Computed values

According to r2SCAN+rVV10, magnesium manganese telluride (MgMn3Te4) [No. 129] has a V/N of 28 Å^3/atom.
According to r2SCAN meta-GGA, the Sc-Mg-Ni compound ScMgNi5 [No. 1] (remark: the magnetic order is undecided) has a magnetic moment per atom of 0.1 μB/atom.
At the r2SCAN+rVV10 level, yttrium palladium arsenide (YPdAs) [No. 62] shows a V/N of 19 Å^3/atom.
At the r2SCAN meta-GGA level, Pt2Au2ZrO5 [R3m] shows a V/N of 14 Å^3/atom.